Computed values

Task: estimate the optB88-vdW//rev-vdW-DF2 result for CHCHCHCHC* → CCHCHCHC* + H* on the Ni/Si-terminated NiSi(010) surface (lattice parameters b < a < c) (remark: the same calculation in rev-vdW-DF2 missed its lab check; the surface itself rearranges).
Answer: forward barrier Ea,fwd, referenced to the adsorbed reactant 1.38 eV

Q: What does r2SCAN+rVV10//rev-vdW-DF2 give for the splitting of surface-bound SiBr3 into surface-bound SiBr2 and one bromine adatom on the silicon/titanium-terminated (131) face of C54 TiSi2 (a-axis shortest, c-axis longest) (remark: the same calculation in rev-vdW-DF2 missed its lab check; a reactant or product has no intact minimum; further bonds break past the saddle)?
A: The forward barrier Ea,fwd, referenced to the adsorbed reactant is 0.11 eV.

Task: estimate the RPBE//rev-vdW-DF2 result for HCOOH* → HCO* + OH* on Ir(111) precovered with 11.6 F atoms/nm² (periodic surface cell of 1.03 square nanometres).
Answer: forward barrier Ea,fwd, referenced to the adsorbed reactant 1.04 eV, reverse reaction barrier with respect to separately adsorbed products 0.41 eV and transition-state energy relative to that on the clean surface, both referenced to the gas phase -0.39 eV

Q: What does r2SCAN+rVV10//rev-vdW-DF2 give for the reaction CCHCHCHCC* → CCCHCHCC* + H* on Mo(111) (remark: the same calculation in rev-vdW-DF2 missed its lab check)?
A: The forward barrier Ea,fwd, referenced to the adsorbed reactant is 0.61 eV.

Task: estimate the RPBE//rev-vdW-DF2 result for the elementary step H2O* + * → OH* + H* on Ru(10-15).
Answer: forward barrier Ea,fwd, referenced to the adsorbed reactant 0.69 eV and saddle-point energy with respect to the gaseous reactant 0.29 eV

Task: estimate the rev-vdW-DF2 result for the decomposition of *RhCl(PF3) to *RhCl and *PF3 on CN-modified Rh(111) (CN coverage 2.0 nm⁻²) (periodic surface cell of 1.01 square nanometres) (remark: this method missed its lab check on clean surfaces' barriers; the barrier may be too high, as the path starts above the reactants' lowest state).
Answer: forward barrier Ea,fwd, referenced to the adsorbed reactant 1.24 eV, reverse reaction barrier with respect to separately adsorbed products 1.65 eV and transition-state energy relative to that on the clean surface, both referenced to the gas phase 0.17 eV

Task: estimate the RPBE//rev-vdW-DF2 result for *SiCl3CH3 → *SiCl2CH3 + *Cl on CoSi2(111) (Si-terminated) (remark: the reactant is unbound in this method, so this means little).
Answer: forward barrier Ea,fwd, referenced to the adsorbed reactant 1.40 eV

Q: What does optB88-vdW//rev-vdW-DF2 give for the elementary step CH3N* + * → CH3* + N* on Co(0001) (remark: the same calculation in rev-vdW-DF2 missed its lab check)?
A: The forward barrier Ea,fwd, referenced to the adsorbed reactant is 1.56 eV.